Calculated properties

PBEsol on HSE06 geometries gives a complex of vanadium substituting for silicon and beryllium substituting for silicon in 4H-SiC (4H polytype, charge -2, spin 1/2, on the hexagonal site of Si and the quasi-cubic site of Si, about Cs symmetry, nucleus: Si with 4 C at 1.85 to 1.89 Å, 3.15 Å from the atom with the most spin, mean of 2 alike) (remark: the isotropic part lacks core polarization) an isotropic part of the ²⁹Si hyperfine tensor of -23.9 MHz and an anisotropic ²⁹Si hyperfine constant b (A∥ = a + 2b) of -1.33 MHz.